Simulation summary

Al(C<sub>2</sub>H<sub>5</sub>)<sub>2</sub>(acac) on Al-terminated NiAl(100), acac: acetylacetonate / rev-vdW-DF2 (remark: this method missed its lab check on binding energies) / G<sub>ads</sub> (harmonic), 10 Pa, 200 °C: -1.64 eV / G<sub>ads</sub> (harmonic), 10 Pa, 300 °C: -1.31 eV / G<sub>ads</sub> (harmonic), 10 Pa, 400 °C: -0.98 eV
PH<sub>3</sub> adsorbate on Ni<sub>2</sub>Al<sub>3</sub>(10-11), Al-terminated / r²SCAN+rVV10//rev-vdW-DF2 (remark: the same calculation in rev-vdW-DF2 missed its lab check on binding energies) / G<sub>ads</sub> (harmonic), 10 Pa, 200 °C: 0.32 eV / G<sub>ads</sub> (harmonic), 10 Pa, 300 °C: 0.54 eV / G<sub>ads</sub> (harmonic), 10 Pa, 400 °C: 0.75 eV